DFT results

At the SevenNet-l3i5 (machine-learned potential) level, a neutral Zn vacancy (site 2 of 4) in MgZn4O5 (R3m) (30-atom cell, from the pure elements) shows an energy of formation of 5.2 eV.

At the PET-OMat-S (machine-learned potential) level, a neutral vacant C site (next to 1 Cr, 3 Ti and 2 V) in Ti4VCrC4 (C2/m) (30-atom cell, μ_i = μ_i(pure element)) shows an energy of formation of 1.4 eV.

According to DFT-PBEsol, a neutral vacant N site (next to 3 Mo and 3 W) in WMo3N4 (P-3m1) (32-atom cell, μ_i = μ_i(pure element)) has an energy of formation of 1.5 eV.

At the revPBE+D3(BJ) level, a neutral interstitial C atom in rutile-type SiO2 (O-rich limit, 24-atom supercell) (remark: doubtful: it includes the strain energy of another functional's geometry) shows an energy of formation of 9.3 eV.

At the DFT-PBE level, a neutral interstitial H atom in ReO3-type WO3 (W-rich limit, 32-atom supercell) shows an energy of formation of 2.5 eV.

At the DFT-PBEsol level, a neutral vacant N site (next to 3 Mg and 1 Sn) in MgSnN2 (R3m) (28-atom cell, μ_i = μ_i(pure element)) shows an energy of formation of 0.8 eV.

According to AM05, a neutral Hf interstitial in ThHf2O6 (P-31m) (27-atom cell, from the pure elements) (remark: doubtful: it includes the strain energy of another functional's geometry) has an energy of formation of 3.4 eV.

At the PBE+D3 level, a neutral N self-interstitial in beta-Si3N4 (Si-rich limit, 28-atom supercell) (remark: doubtful: it includes the strain energy of another functional's geometry) shows an energy of formation of 7.2 eV.